reaction of GeH4 with Si2H6 to form GeH3SiH3 and SiH4 in the gas phase by PW6B95-D3(BJ)//ωB97X-D3(BJ) (remark: not checked against measurements) → activation enthalpy ΔH‡ at 298 K for the singlet pathway from isolated reactants 280.6 kJ/mol
gas-phase reaction BH2(nPr) → BH + C3H8 by PBE0-D3(BJ) (remark: not checked against measurements) → single-step barrier height in enthalpy at 298 K 383.9 kJ/mol, one-step activation entropy at 298 K and 1 bar 2 J/(mol K)
gas-phase reaction SiH3(OtBu) → SiH3(OH) + Me2C=CH2 by ωB97M(2)//PBE0-D3(BJ) (remark: not checked against measurements) → single-step barrier height in enthalpy at 298 K 234.9 kJ/mol
the gas-phase ligand exchange TaF5 + SiH3N(CH3)2 → Ta(N(CH3)2)F4 + SiH3F by r2SCAN-D4//ωB97X-D3(BJ) (remark: not checked against measurements) → activation enthalpy ΔH‡ at 298 K for the singlet pathway from isolated reactants -24.4 kJ/mol
gas-phase reaction AlH3 + HF → AlH2F + H2 by ωB97M(2)//PBE0-D3(BJ) (remark: not checked against measurements; the reactants first form a complex; the barrier from the reactants' complex may be much higher) → one-step barrier height in enthalpy at 298 K with respect to the free reactants -31.5 kJ/mol
gas-phase conversion of RhCl3 to Rh(NH2NH)Cl2 via protonolysis by N2H4 with release of HCl by ωB97M-V//ωB97X-D3(BJ) (remark: this method missed its lab check on activation energies; the saddle lies below the separated products; a ground state's spin is unsure) → activation enthalpy ΔH‡ at 298 K for the singlet pathway from isolated reactants -144.8 kJ/mol
gas-phase reaction Nb(NEt2)5 + H2O → Nb(NEt2)4(OH) + HNEt2 by PBE0-D3(BJ) (remark: not checked against measurements; the barrier from the reactants' complex may be much higher) → one-step barrier height in enthalpy at 298 K with respect to the free reactants 7.7 kJ/mol, ΔS‡ (298 K, 1 bar), one step, relative to separated reactants -167 J/(mol K)
gas-phase reaction Al(acac)3 + NH3 → Al(NH2)(acac)2 + Hacac, acac: acetylacetonato by ωB97M(2)//ωB97M-V (remark: not checked against measurements; the barrier from the reactants' complex may be much higher) → one-step barrier height in enthalpy at 298 K with respect to the free reactants 134.2 kJ/mol
the gas-phase reaction WCl5 + SiH(OSiH3)3 → WHCl4 + SiCl(OSiH3)3, second reactant: a molecular model of a hydride; surface modeled: silica by r2SCAN-D4//ωB97X-D3(BJ) (remark: not checked against measurements; strong spin-orbit coupling is left out) → ΔH‡ (298 K, doublet path, vs. separated reactants) 40.8 kJ/mol
bimolecular oxidative-addition reaction between PtCl2(CO)2(g) and H2O(g) producing PtH(OH)Cl2(CO)2(g) by ωB97M-V//ωB97X-D3(BJ) (remark: this method missed its lab check on activation energies) → activation enthalpy ΔH‡ at 298 K for the singlet pathway from isolated reactants 268.2 kJ/mol
the gas-phase reaction Al(dmap)I2 → Al(CH3N(CH2)CH2CH(CH3)O)I + HI, dmap: 1-dimethylamino-2-propoxide by RPBE//PBE0-D3(BJ) (remark: the same calculation in ωB97M-V missed its lab check on main-group barriers; a bond opens before this saddle, over an unknown barrier) → activation enthalpy of an individual reaction step at 298 K 231.1 kJ/mol
gas-phase protolysis CoCp2 + HCOOH → Co(HCOO)Cp + CpH by PW6B95-D3(BJ)//ωB97X-D3(BJ) (remark: the same calculation in ωB97M-V missed its lab check on activation energies; part of the path wasn't followed, so the barrier may be higher) → ΔH‡ (298 K, doublet path, vs. separated reactants) 86.9 kJ/mol
gas-phase reaction Si(CH3)3(N(C(CH3)(NCH(CH3)2))(CH(CH3)2)) → CH3CH(CH3)NC(CH3)NC(CH3)CH3 + SiH(CH3)3 by PBE0-D3(BJ) (remark: the same calculation in ωB97M-V missed its lab check on main-group barriers) → activation enthalpy of an individual reaction step at 298 K 225.1 kJ/mol, ΔS‡(298 K, 1 bar), single step -7 J/(mol K)
the gas-phase abstraction Pt(CH3)2(CO)2 + H → Pt(CH2)(CH3)(CO)2 + H2 by CCSD(T)//ωB97X-D3(BJ) (remark: the same calculation in ωB97M-V missed its lab check on activation energies; its basis overbinds saddles with such heavy atoms, so the barrier is probably too low) → ΔH‡ (298 K, doublet path, vs. separated reactants) 28.3 kJ/mol
gas-phase oxidative addition Ir(C2H4)(acac) + NH3 → IrH(C2H4)(acac)(NH2), acac: acetylacetonate by r2SCAN-D4//ωB97X-D3(BJ) (remark: the same calculation in ωB97M-V missed its lab check on activation energies) → activation enthalpy ΔH‡ at 298 K for the singlet pathway from isolated reactants -78.3 kJ/mol
gas-phase reaction HfI4 + Si(OH)3(Si(OH)3) → Hf(Si(OH)3)I3 + SiI(OH)3, second reactant: a molecular model of an oxygen vacancy, which is an Si-Si bond; surface modeled: silica by r2SCAN-D4//ωB97X-D3(BJ) (remark: not checked against measurements; the saddle lies below the separated products; another of the model's groups binds in the highest saddle, which may lie too low) → activation enthalpy ΔH‡ at 298 K for the singlet pathway from isolated reactants 70.8 kJ/mol
gas-phase reaction Ru(C2H5)Cp(CO)2 + cyclo[OSiH2OSiH2] → Ru(OSiH2OSiH2CH2CH3)Cp(CO)2, second reactant: a molecular model of a siloxane ring of two Si; surface modeled: silica by PW6B95-D3(BJ)//ωB97X-D3(BJ) (remark: not checked against measurements; part of the path wasn't followed, so the barrier may be higher) → activation enthalpy ΔH‡ at 298 K for the singlet pathway from isolated reactants 170.6 kJ/mol
the gas-phase reaction PtCp2 + H2O → PtCp(OH) + CpH by PBE0-D3(BJ) (remark: not checked against measurements; the saddle lies below the separated products; the barrier from the reactants' complex may be much higher) → one-step barrier height in enthalpy at 298 K with respect to the free reactants 45.1 kJ/mol, ΔS‡ (298 K, 1 bar), one step, relative to separated reactants -154 J/(mol K)
reaction of CuCl with Si2H6 to form Cu(SiH3) and SiH3Cl in the gas phase by PBE0-D3(BJ)//ωB97X-D3(BJ) (remark: not checked against measurements; the saddle lies below the separated products) → activation enthalpy ΔH‡ at 298 K for the singlet pathway from isolated reactants -31.5 kJ/mol
gas-phase conversion of Ga(CH3)3 to Ga(CH3)2(OOH) via protonolysis by H2O2 with release of CH4 by PBE0-D3(BJ)//ωB97X-D3(BJ) (remark: the same calculation in ωB97M-V missed its lab check on activation energies) → activation enthalpy ΔH‡ at 298 K for the singlet pathway from isolated reactants 25.5 kJ/mol
gas-phase reaction MoH2Cp2 + Si(OH)(NH2)3 → MoH2(OSi(NH2)3)Cp + CpH, second reactant: a molecular model of a silanol on nitride; surface modeled: silicon nitride by ωB97M-V//ωB97X-D3(BJ) (remark: not checked against measurements) → activation enthalpy ΔH‡ at 298 K for the singlet pathway from isolated reactants 165.8 kJ/mol
abstraction SiHCl3(g) + Cl(g) → SiCl3(g) + HCl(g) by r2SCAN-D4//ωB97X-D3(BJ) (remark: the same calculation in ωB97M-V missed its lab check on activation energies) → ΔH‡ (298 K, doublet path, vs. separated reactants) -6.6 kJ/mol
the gas-phase reaction HfCp(OtBu)3 → HfCp(OH)(OtBu)2 + Me2C=CH2 by r2SCAN-D4//PBE0-D3(BJ) (remark: not checked against measurements) → single-step barrier height in enthalpy at 298 K 222.8 kJ/mol
gas-phase reaction TiCl3(NHEt) → TiCl3(NH2) + C2H4 by ωB97M(2)//PBE0-D3(BJ) (remark: not checked against measurements) → single-step barrier height in enthalpy at 298 K 296.5 kJ/mol